First-principles data

formula & space group & case & functional & remark & result & experiment \\
\hline
Ba$_2$Ag & P$\bar{3}$m1 & - & PBEsol & - & E$_f$ -0.08 eV/atom & - \\
Zr$_2$Co$_2$Zn & C2/m & - & PBEsol & doubtful: it relaxed to a cell whose proportions differ from the given one's by over 8% & DOS within ~0.4 eV of E$_F$ 0.894 states/eV per atom & - \\
dicalcium cuprate (Ca$_2$CuO$_3$) & Immm & Al incorporated on the Cu sublattice, site fraction 1/5 & HSE06 & - & DOS within ~0.4 eV of E$_F$ 0.113 states/eV per atom & - \\
Sr$_3$Sn$_2$O$_7$ & Cmcm & Au incorporated on the Sn sublattice, site fraction 1/4 & r2SCAN & doubtful: the cell's symmetry or starting geometry may have kept it from a lower structure & energy of substitution 6.52 eV & - \\
(0 0 1) Ti$_2$MoGe$_6$ surface & C222 & 13.4 Å thick film & HSE12 & - & DOS within ~0.2 eV of E$_F$ 0.471 states/eV per atom & - \\
Ga$_3$Al$_3$AsSb$_5$ & P3m1 & Zn incorporated on the Ga sublattice (site 2 of 3), site fraction 1/12 & HSE06 & - & theoretical energy gap between occupied and unoccupied states 0.000 eV & - \\
YMnC$_2$ & P6$_3$/mmc & - & PBEsol & - & volume per atom 11.5 Å³ per atom & - \\
La$_2$Pt$_3$Zn$_2$ & P2$_1$/m & Li incorporated on the Zn sublattice, site fraction 1/8 & r2SCAN & - & energy of substitution 0.16 eV & - \\
(0 1 0) ordered Ga$_{0.4}$Al$_{0.6}$As$_{0.2}$Sb$_{0.8}$ surface & Cm & 4.3 Å thick film & r²SCAN+D3(BJ)-ATM & - & surface energy 0.61 J m⁻² & - \\
zinc-blende beryllium selenide & F$\bar{4}$3m & Cr incorporated on the Be sublattice, site fraction 1/27 & HSE06 & - & total spin moment m$_s$ of the cell 4 μ_B; largest on-site spin moment 3.608 μ_B & - \\
SrMgAgAl$_2$ & Imm2 & neutral Mg antisite on the Sr site, 25-site supercell & r2SCAN & - & DOS within ~0.4 eV of E$_F$ 0.440 states/eV per atom & - \\
RbTlZn2Sb2 & P-3m1 & - & HSE06 & - & theoretical lowest direct band-gap energy E$_{dir}$ 1.223 eV & - \\
silver aluminum disulfide (AgAlS$_2$) & P3m1 & Co incorporated on the Ag sublattice, site fraction 1/9 & PBEsol & doubtful & theoretical maximum bandgap in the neighbourhood of the Fermi energy 0.449 eV & undoped AgAlS2 (chalcopyrite, I-42d): band gap 3.13 eV \\
Hf$_4$AlGe$_7$ & C2 & Zn incorporated on the Al sublattice, site fraction 1/4 & r²SCAN+SOC & doubtful: it includes the strain energy of another functional's geometry & energy of substitution 0.36 eV & - \\
SnAt$_2$ & P6$_3$mc & freestanding sheet, 3 layers thick & r²SCAN+rVV10 & - & E$_{vac}$ − E$_{VBM}$ 5.39 eV & - \\
rhombohedral trinickel carbide & - & - & AM05 & - & DOS within ~0.4 eV of E$_F$ 0.628 states/eV per atom & - \\
In2Ga4PAs5 & Cm & Sn substituting for In (next to 2 As and 2 P), 1 in 6 & PBEsol & doubtful & energy of substitution 0.93 eV & - \\
PbSi3 & P-4m2 & Ga substituting for Pb, 1 in 8 & r2SCAN & - & energy of substitution -0.75 eV & - \\
(1 0 1) RhPd$_5$ surface & P4/mmm & 10.6 Å thick film & HSE06 & - & theoretical energy gap 0.00 eV & - \\
La$_2$Pt$_8$P & Cm & neutral Pt monovacancy (site 1 of 5), 33-atom host supercell, chemical potentials taken from the elemental phases & PET-OMat-S (machine-learned potential) & - & E$_{form}$ 1.34 eV & - \\
chromium monophosphide (CrP) & I4$_1$md & (1 0 0) slab, 6.0 Å thick film & PBEsol & doubtful & theoretical energy gap 0.00 eV & - \\
Ti$_3$NiS$_6$ & P$\bar{3}$1c & Sn incorporated on the Ni sublattice, site fraction 1/4 & LDA & - & DOS within ~0.4 eV of E$_F$ 0.458 states/eV per atom & - \\
stannite Cu$_2$CdSiTe$_4$ & I$\bar{4}$2m & Bi incorporated on the Cu sublattice, site fraction 1/8 & PBEsol & doubtful & energy of substitution 2.45 eV & - \\
Mn$_2$Fe$_3$Al$_4$ & - & (10$\bar{1}$0) slab, film thickness ~14 Å, plane indexed on the ordered lattice, In replacing the outermost Al atoms & optB88-vdW & - & total magnetic moment per atom 0.97 μ_B/atom & - \\